At the HSE06 level, interstitial Zn (Zn_i) in Ca5ZnO6 (C2/m) (remark: further charges may be stable) shows a trap level Et − Ev (2+/+) of 3.55 eV, a trap depth Ec − Et (2+/+) of 1.60 eV, a trap level Et − Ev (+/0) of 3.85 eV and a trap depth Ec − Et (+/0) of 1.29 eV.
At the r²SCAN+rVV10 with HSE06 band edges level, a Se-site vacancy (V_Se) in Y2Se3 (Fddd) (site 16e at 0.37 0.12 0.12) (remark: further charges may be stable) shows a zero-phonon line energy E_ZPL for capture of a hole by the defect with charge +1 of 1.37 eV, a Franck–Condon relaxation energy on hole trapping by the +1 charge state of 0.70 eV, an avg. phonon energy (h⁺ capture at q = +1) of 20 meV, a HR factor S, lower limit (h⁺ capture, charge state +1) of 34.7, a classical activation barrier to radiationless hole capture at a centre of charge +1 of 0.16 eV and an emission peak energy for radiative hole capture in charge state +1 of 0.66 eV.